* AlEt3 adsorbed on amorphous SiO2 with 4.1 Si-CH3 per nm², adsorbed as the whole molecule, 0.69 per square nanometre: rev-vdW-DF2//r2SCAN+rVV10 (remark: not checked against measurements; one small patch, and a learned potential made the glass; counts from the monomer, though the vapour can be largely dimers; at best metastable, as a reacted form is lower in r2SCAN+rVV10) adsorption energy, defined as E(adsorbate/surface) − E(surface) − E(free adsorbate) -0.87 eV
* MeNH2 adsorbed on bare α-Al2O3(0001), adsorbed as the whole molecule, 0.73 per square nanometre: r2SCAN+rVV10 adsorption energy, defined as E(adsorbate/surface) − E(surface) − E(free adsorbate) -2.05 eV
* SiCl4 on m-HfO2(-111) bearing 2.3 singly coordinated OH, 2.3 bridging OH and 2.3 molecular H2O per nm², adsorbed as the whole molecule, 0.76 per square nanometre: rev-vdW-DF2//r2SCAN+rVV10 (remark: not checked against measurements; at best metastable, as a reacted form is lower in r2SCAN+rVV10; a bond of the surface opens) adsorption energy, defined as E(adsorbate/surface) − E(surface) − E(free adsorbate) -1.04 eV
* NH3 on Si(111) terminated by one H atom per surface Si atom, adsorbed as the whole molecule, 0.87 per square nanometre: HSE06-D3//r2SCAN+rVV10 (remark: not checked against measurements) adsorption energy, defined as E(adsorbate/surface) − E(surface) − E(free adsorbate) -0.13 eV